| formula | system | functional | remark | log10(r(NH-covered TiN)/r(SiO₂)) at 150 °C | log10(r(NH-covered TiN)/r(SiO₂)) at 250 °C | log10(r(NH-covered TiN)/r(SiO₂)) at 350 °C |
|---|---|---|---|---|---|---|
| TiN(111), with a full layer of NH in the places of the next N versus amorphous SiO2 with 4.1 OH per nm² | initial uptake of bis(cyclopentadienyl)ruthenium with no inhibitor, precursor at 10 Pa | transition-state theory on r²SCAN+rVV10 (no better than guessing on published processes) | this method missed its lab check on sticking probabilities; first steps on ideal surfaces, not a film's selectivity; one patch of a glass that a learned potential made; the slab has a lower form; this approach missed its lab check on selectivity | -14.1 | -12.1 | -10.7 |